K2NaAsCl6 [Fm-3m] by PBE+rVV10L -> mean electron effective mass 0.53 electron masses
La2CrO6 [I-42m] by PBEsol (remark: doubtful) -> mean electron effective mass 1.48 electron masses
alpha-NaOH by PBE+D3(BJ)-ATM -> mean electron effective mass 0.48 electron masses
half-Heusler TiNiSi by PBEsol -> mean electron effective mass 0.85 electron masses
HfTiO4 [P21/m], under biaxial strain of +2.4% in the (010) plane by PBE -> mean electron effective mass 1.47 electron masses
spinel ZnSc2O4 by PBEsol -> mean electron effective mass 0.43 electron masses
GeSb2Se4 [R3m] by PBEsol (remark: doubtful: the gap is so narrow that the bands may be inverted) -> mean electron effective mass 0.15 electron masses
InBCO, 2D sheet by GLLB-SC -> mean electron effective mass 0.62 electron masses
Pb2TiSnO6 [P4/mmm] by PBE -> mean electron effective mass 0.29 electron masses
Li8Se3O [Pm-3m] by revPBE -> mean electron effective mass 0.43 electron masses
Sc3GaN4 [R-3m] by PBE -> mean electron effective mass 0.35 electron masses
MgCdZn8Se10 [P3m1], (10-10) in-plane biaxial strain of +3%, no out-of-plane cell relaxation by PBEsol -> mean electron effective mass 0.09 electron masses
ScNbO4 [P-4m2] by LDA (remark: doubtful) -> mean electron effective mass 0.59 electron masses
rock-salt MgS [Fm-3m] by PBEsol+SOC -> mean electron effective mass 0.34 electron masses
Ba2ZrGeO6 [Amm2], in the unit cell of Pb2ZrGeO6 by optB86b-vdW -> mean electron effective mass 0.41 electron masses
Zn2HfSnO6 [R3], -1.6% biaxial strain in the (10-10) plane by PBE -> mean electron effective mass 0.29 electron masses
KCa4AsO3 [P-6m2] by PBE -> mean electron effective mass 0.38 electron masses
1T-SnSSe, ε_[11-20] = +2.4%, uniaxial by PBEsol+D3 (remark: doubtful: the gap is so narrow that the bands may be inverted) -> mean electron effective mass 0.27 electron masses
In2Al3P2As3 [Imm2], on the lattice of Ga2Al3P2As3 by PBEsol -> mean electron effective mass 0.31 electron masses
YSbO4 [I41/amd] by SCAN -> mean electron effective mass 0.42 electron masses
YScTa2O8 [Cm] by r2SCAN (remark: doubtful) -> mean electron effective mass 1.96 electron masses
P2TeO8 [C2/m] by PBE+D3(BJ) -> mean electron effective mass 0.70 electron masses
MgZnSi4O10 [Amm2] by PBEsol -> mean electron effective mass 0.41 electron masses
Ga2Al2PAs3 [P-4m2], under biaxial strain of +1% in the (001) plane by r2SCAN -> mean electron effective mass 0.20 electron masses
In2GaSe3 [C2/m] by r2SCAN -> mean electron effective mass 0.20 electron masses
NiBi2SnO6 [R3] by r2SCAN -> mean electron effective mass 0.85 electron masses
SnSi7C8 [P3m1], [11-20]–[0001] shear strain: +4.5% by LDA -> mean electron effective mass 0.42 electron masses
Ga3AlP3As [Cm], +1.5% biaxial strain in the (001) plane by r2SCAN (remark: doubtful) -> mean electron effective mass 0.24 electron masses
Mg2GeSiO6 [R3] by PBE -> mean electron effective mass 0.39 electron masses
NaAgCl2 [P4/mmm] by mBJ -> mean electron effective mass 0.44 electron masses
W2Mo2S7Se [Pm] by PBE+D3(BJ) (remark: doubtful) -> mean electron effective mass 0.72 electron masses
Cu2InGaO4 [P-3m1] by AM05+U -> mean electron effective mass 0.40 electron masses